DFT results

At the HSE level, Ca migration in the +2 charge state along O-Si⁴⁺-O in a-SiO2 (model A, around site 111, Si-O-Si angles 150° and 136°) shows a formation energy relative to the atom in crystalline Si and a host with the same charge of -14.1 eV and an energy change in the hop of 0.0485 eV.
According to PET-MAD (a learned potential), Ar hopping along O-Si⁴⁺-O at a Si(001)/SiO2 interface, model B (around 16: Si-O-Si 143° and 152°) at +2.0% strain with charge +1 has a formation energy relative to the atom in crystalline Si and a host with the same charge of -6.72 eV and a migration barrier of 4.41 eV.
According to PET-MAD (a learned potential), O hopping along C(for Si²⁺)-Si³⁺-O at a Si(001)/SiO2 interface, model B (entry 16: Si-Si 2.32 Å, Si-O-Si 138°) at +2.0% strain with charge +1 has a formation energy relative to the atom in crystalline Si and a host with the same charge of -0.881 eV and an energy change in the hop of 5.46 eV.
At the r2SCAN (CP2K, on a learned potential's structure, spin orbit: False) level, arsenic migration in the -3 charge state along the Si⁰–Si³⁺–O pathway in model A of the interface between (111) silicon and SiO2 (entry 13, with Si–Si distance 2.34 Å and Si–O–Si angle 133°) under an applied strain of -7.0% shows a formation energy relative to the atom in crystalline Si and a host with the same charge of 1.42 eV and an energy change in the hop of 4.84 eV.
At the HSE level, the O–Si(IV)–O diffusion step for aluminum at the model E interface between Si(110) and SiO2 (around site 25, Si–O–Si angles of 157° and 138°) in a cell with +1.5% strain and charge +1 shows a formation energy relative to the atom in crystalline Si and a host with the same charge of 0.826 eV and an energy change in the hop of -0.124 eV.
According to r2SCAN (CP2K, relaxed), H hopping along Si⁰-Si³⁺-O at a Si(110)/SiO2 interface, model H (entry 52: Si-Si 2.31 Å, Si-O-Si 146°) at +1.0% strain with charge +1 has a formation energy relative to the atom in crystalline Si and a host with the same charge of -1.36 eV and an energy change in the hop of 0.356 eV.
According to HSE06 (CP2K, on a learned potential's structure), O hopping along Si⁰-Si²⁺-O at a Si(001)/SiO2 interface, model B (entry 35: Si-Si 2.42 Å, Si-O-Si 145°) with charge +1 has a formation energy relative to the atom in crystalline Si and a host with the same charge of -1.72 eV and a migration barrier of 6.13 eV.
According to PET-MAD (a learned potential), one hydrogen atom moving along the Ga-Si³⁺-O linkage (Si⁰ replaced by Ga) at the interface between Si(110) and SiO2 (model H, entry 52, 2.31 Å Si-Si bond, 146° Si-O-Si angle) in the +1 charge state at +4.0% strain has a formation energy relative to the atom in crystalline Si and a host with the same charge of -1.62 eV and an energy change in the hop of 0.863 eV.
According to PET-MAD (a learned potential), N migration along Si²⁺-O-Si⁴⁺ at the Si(001)/SiO2 interface in the +1 charge state (model A, across site 27, Si-O-Si angle 161°) has a formation energy relative to the atom in crystalline Si and a host with the same charge of 2.76 eV and a migration barrier of 0.535 eV.
According to PET-MAD (a learned potential), Li hopping along Si⁰-Si²⁺-O at a Si(001)/SiO2 interface, model B (entry 33: Si-Si 2.37 Å, Si-O-Si 143°) at +1.0% strain with charge +1 has a formation energy relative to the atom in crystalline Si and a host with the same charge of -0.128 eV and an energy change in the hop of -1.42 eV.
At the HSE level, B migration along Si²⁺-O-Si⁴⁺ at the Si(001)/SiO2 interface in the +1 charge state (model A, across site 27, Si-O-Si angle 161°) shows a formation energy relative to the atom in crystalline Si and a host with the same charge of 1.31 eV and a migration barrier of 2.02 eV.
At the r2SCAN (CP2K, on a learned potential's structure) level, phosphorus migration in the -3 charge state along the Si⁰–Si³⁺–O pathway in model A of the interface between (111) silicon and SiO2 (entry 13, with Si–Si distance 2.34 Å and Si–O–Si angle 133°) under an applied strain of -7.0% shows a formation energy relative to the atom in crystalline Si and a host with the same charge of 0.991 eV and an energy change in the hop of 2.94 eV.
At the PET-MAD (a learned potential) level, sulfur diffusion via the O–Si⁴⁺–O path around site 22 (∠Si–O–Si = 150° and 152°) in Si(001)/SiO2 interface model B with a net charge of +1 shows a formation energy relative to the atom in crystalline Si and a host with the same charge of 2.19 eV and a migration barrier of 0.55 eV.
At the PET-MAD (a learned potential) level, F hopping along O-Si⁴⁺-O in amorphous SiO2, model E (around 31: Si-O-Si 120° and 120°) with charge -1 shows a formation energy relative to the atom in crystalline Si and a host with the same charge of 1.29 eV and a migration barrier of 1.59 eV.
At the PET-MAD (a learned potential) level, O hopping along Si⁰-Si²⁺-NH(for O) at a Si(001)/SiO2 interface, model B (entry 10: Si-Si 2.33 Å, Si-O-Si 137°) with charge +1 shows a formation energy relative to the atom in crystalline Si and a host with the same charge of -0.943 eV and an energy change in the hop of 4.13 eV.
At the PET-MAD (a learned potential) level, N migration along O-Al-O (Al substituting for Si⁴⁺) at a rough Si(001)/SiO2 interface (charge state -1, around site 19, Si-O-Si angles 142° and 132°) shows a formation energy relative to the atom in crystalline Si and a host with the same charge of 2.86 eV and a migration barrier of 1.46 eV.